Simulation summary

With PBE0, we obtain for LaOBr (lanthanum oxybromide) (P4/nmm, no. 129) an enthalpy of formation of -3.20 eV per atom. Calculations on C15 HoIr2 with PET-OMat (a learned potential that was trained on PBE), at its own relaxed structure and not DFT's yield an enthalpy of formation of -0.83 eV per atom. With MS2, we obtain for rhombohedral gallium fluoride an enthalpy of formation of -2.56 eV per atom. Experiment gives it a formation enthalpy of -1163.2 kJ/mol (298 K). Calculations on LaPdBi (F-43m, no. 216) with vdW-DF-cx yield an enthalpy of formation of -0.97 eV per atom.